* a-InGaZnO (In:Ga:Zn = 1:4:1), Ga atom (bonded to 4 O; 3.79 Å from the defect) at interstitial H (charge -1; as H on metal; nearest metals In at 1.8 Å, In at 3.0 Å, Ga at 3.1 Å, Ga at 3.2 Å and Ga at 3.2 Å): r2SCAN (remark: such values missed their lab check; a learned potential made the glass; usually not the lowest form at this charge; includes a lasting rearrangement of the glass; the sign means little, as η is near 1) ⁷¹Ga C_Q 19.3 MHz, EFG asymmetry parameter η 1
* amorphous-phase Ga2O3, Ga atom (bonded to 4 O; 3.20 Å from the defect) at interstitial H (charge -1; as a hydroxyl; nearest metals Ga at 2.5 Å, Ga at 2.5 Å, Ga at 2.7 Å, Ga at 3.2 Å and Ga at 3.2 Å): HSE06 on r²SCAN geometries (remark: such values missed their lab check; a learned potential made the glass; metals trap two of the electrons) ⁷¹Ga C_Q -16.6 MHz
* non-crystalline Ga-Zn oxide of metal composition Ga:Zn = 2:1, Ga atom (bonded to 4 O; 2.51 Å from the defect) at interstitial H (charge +1; as a hydroxyl; nearest metals Ga at 2.5 Å, Zn at 2.6 Å, Ga at 3.2 Å, Zn at 3.3 Å and Ga at 3.3 Å): r2SCAN (remark: such values missed their lab check; a learned potential made the glass; includes a lasting rearrangement of the glass) ⁷¹Ga C_Q -13.7 MHz, EFG asymmetry parameter η 0.61
* non-crystalline Ga-Zn oxide of metal composition Ga:Zn = 1:1, Ga atom (bonded to 4 O; 2.86 Å from the defect) at an O vacancy holding two H (charge +2; as one H on metal and a hydroxyl; the missing O was bonded to 2 Ga and 1 Zn; nearest metals Ga at 1.8 Å, Zn at 2.2 Å, Ga at 2.9 Å, Zn at 3.1 Å and Ga at 3.2 Å): HSE06 on r²SCAN geometries (remark: such values missed their lab check; a learned potential made the glass) ⁷¹Ga C_Q -27.0 MHz
* non-crystalline In-Ga oxide of metal composition In:Ga = 1:2, Ga atom (bonded to 4 O; to 5 O without the defect; 3.36 Å from the defect) at an O vacancy (charge 0; the missing O was bonded to 3 Ga; nearest metals Ga at 1.5 Å, Ga at 1.6 Å, Ga at 2.6 Å, In at 3.1 Å and Ga at 3.4 Å): r2SCAN (remark: such values missed their lab check; a learned potential made the glass) ⁷¹Ga C_Q 14.8 MHz, EFG asymmetry parameter η 0.51
* amorphous Ga-Zn oxide (Ga:Zn = 5:1), Ga atom (bonded to 4 O; 3.74 Å from the defect) at interstitial H (charge -1; as a hydroxyl; nearest metals Ga at 2.5 Å, Ga at 2.8 Å, Ga at 2.8 Å, Ga at 2.8 Å and Zn at 3.2 Å): HSE06 on r²SCAN geometries (remark: such values missed their lab check; a learned potential made the glass; metals trap two of the electrons) ⁷¹Ga C_Q -30.1 MHz
* non-crystalline In-Ga oxide of metal composition In:Ga = 1:5, Ga atom (bonded to 4 O; 3.68 Å from the defect) at an O vacancy holding one H (charge +1; as H on metal; the missing O was bonded to 1 In and 2 Ga; nearest metals Ga at 1.9 Å, Ga at 2.1 Å, In at 2.2 Å, Ga at 3.6 Å and Ga at 3.6 Å): LAK on r²SCAN geometries (remark: such values missed their lab check; a learned potential made the glass) ⁷¹Ga C_Q 12.7 MHz